First-principles data

* BaB2O4 (barium borate) [Pbcn]: r²SCAN+rVV10 formation energy -2.9 eV per atom
* CrWO4 [P-1]: DFT-PBE largest atomic moment 2.23 μB, magnetisation 0.00 T, lead of parallel spins over the best other order -71 meV per magnetic atom
* I6Li2Tc [C2/m]: r²SCAN with spin-orbit coupling in second variation orbital moment of the most magnetic atom in r2SCAN 0.086 μB
* perovskite potassium magnesium trifluoride: an optimally tuned hybrid calculated band gap 13.3 eV
* La2NiRuO6 [R-3]: DFT-r2SCAN largest atomic moment 1.59 μB, magnetisation 0.00 T
* Hf3In2Lu2O12 [P-1]: DFT-HSE06 calculated band gap 5.0 eV
* PtSi2As2 [P21]: r²SCAN+rVV10 magnetic moment 0.0 μB per atom
* Ga3PdPt4 [Pbam]: DFT-PBE volume 15 Å³ per atom
* As3CsMgMn3 [Pma2]: r²SCAN+rVV10 volume 24 Å³ per atom
* EuCN2 (europium carbodiimide) [Pnma]: DFT-r2SCAN density 4.96 g/cm³, cohesive energy 5.78 eV/atom
* GeMgNiO4 [Imma]: r²SCAN+U density 5.05 g/cm³, energy above competing phases 68 meV/atom
* OsSbTe [P2_1/c]: DFT-r2SCAN shear modulus 90 GPa, Young's modulus 220 GPa
* BaHfLi2O8Si2 [P-3]: DFT-HSE06 formation energy -3.0 eV per atom
* cubic cadmium(II) fluoride: DFT-HSE06 calculated band gap 5.2 eV; vs experimental value: band gap 8.0 eV (approximate)
* V3O7 (trivanadium heptoxide) [P1]: DFT-r2SCAN formation energy -2.5 eV per atom; vs experimental value: V3O7 (C2/c): formation enthalpy -2327.9 kJ/mol (298 K)
* Cl4RbTi [Cmc2_1]: r²SCAN+U+rVV10 magnetic moment 0.0 μB per atom